Calculated properties

Compound & Symmetry & System & Functional & ω at 50% κ$_{ph}$ accumulation [1/cm] & ω at 90% κ$_{ph}$ accumulation [1/cm] \\
\hline
Ca$_2$ZnSbAs & P2$_1$/m & calculated at 300 K & r²SCAN+rVV10 & 38 & 103 \\